At the DFT (PBEsol) level, a stack of monoclinic HfO2(010) between Mo(110) electrodes with 5.6 more O per nm² (interface 1) (remark: one small model of the interface; the same calculation in HSE06 failed its lab check on electron barriers) shows a hole barrier from the Fermi level to the oxide's VBM of 2.92 eV.
At the transition-state theory on rev-vdW-DF2//r²SCAN+rVV10 level, the reaction InMe3 → InMe2* + Me* (InMe3 = trimethylindium) at a full inhibitor layer of butanethiol (bound by BuSH → C4H9S* + ½ H2; 5.9 per nm²), less one molecule per cell, on Mo (110), bare (1.54 nm² slab cell, gas phase at 10 Pa) (remark: not checked against measurements; from a constrained structure, not a true saddle; other bonds change too; the inhibitors move aside, over an unknown barrier; the top may be a constrained point on the way into the layer; with estimated vibrations) shows a log10 of the net rate per site in s⁻¹, ignoring competing reactions (150 °C) of -5.8, a log10 of the net rate per site in s⁻¹, ignoring competing reactions (250 °C) of -5.0 and a log10 of the net rate per site in s⁻¹, ignoring competing reactions (350 °C) of -4.4.